r²SCAN+U run on nickelous sulfate in Pnma, temperature: 300 (remark: without scattering by spins) finished: lattice thermal conductivity along the most conductive direction at 300 K (BTE, r2SCAN+U) = 4.37 W m⁻¹ K⁻¹, average lattice thermal conductivity of the isotopically pure crystal at 300 K (BTE, r2SCAN+U) = 3.76 W m⁻¹ K⁻¹, κ_L along a at 300 K (BTE, r2SCAN+U) = 4.37 W m⁻¹ K⁻¹, lattice thermal conductivity along the b axis at 300 K (BTE, r2SCAN+U) = 3.49 W m⁻¹ K⁻¹, phonon thermal conductivity in the c direction at 300 K from the BTE with r2SCAN+U force constants = 3.27 W m⁻¹ K⁻¹